r²SCAN+rVV10 gives NbN (Fm-3m) a density of 8.32 g/cm3, an atomisation energy per atom of 6.97 eV per atom and a density of states at the Fermi level of 0.422 per eV per atom. When NbN (Fm-3m) is measured, the density is 8.4 g/cm³ (fcc, 298 K) and the cohesive energy is 7.49 eV per atom (NaCl type).

derived from a calculation of masses (PBEsol's bands fitted to HSE06's, with spin-orbit coupling) gives ZrSeS (P3m1, no. 156) a limited electron m*_DOS (HSE06) of 1.98 m_0.

r²SCAN gives La3In4Ge (lanthanum indium germanide) (I4/mcm, no. 140) a ΔH_f of -0.73 eV per atom.

r²SCAN predicts that the Ba-Sn compound BaSn2 (P-3m1, no. 164) has a ΔH_f of -0.70 eV per atom.

r²SCAN predicts that the Li-Cd-Ga compound LiCdGa (P-6m2, no. 187) has a net magnetic moment μ of 0.00 μB per atom.

LDA predicts that Ca2ScNbO6 (R3) has a density of 4.36 g/cm3.

r²SCAN predicts that BiGeTe (P4/nmm, no. 129) has a ΔH_f of 0.09 eV per atom.

r²SCAN gives the Y-Pd compound YPd (Cmcm, no. 63) a resistivity ρ at 300 K of 15.4 micro-ohm cm.

PBE0 predicts that Ra2SrCl6 (P-6) has an electronic band gap at the PBE0 level of 6.77 eV.

r²SCAN+rVV10 predicts that NaScS2O8 (C2/m, no. 12) has a ΔH_f of -2.21 eV per atom.

r²SCAN predicts that Nb2MoGe (niobium molybdenum germanide) (Ama2, no. 40) has a density of 9.03 g/cm3, an energy relative to competing phases of 60 meV/atom, an atomisation energy per atom of 5.93 eV per atom and a density of states at the Fermi level of 0.44 per eV per atom.

r²SCAN+rVV10 predicts that Ac3La3B2N7 (Cm, no. 8) has a density of 8.06 g/cm3, an energy relative to competing phases of 1 meV/atom, an atomisation energy per atom of 6.20 eV per atom and a density of states at the Fermi level of 0.08 per eV per atom.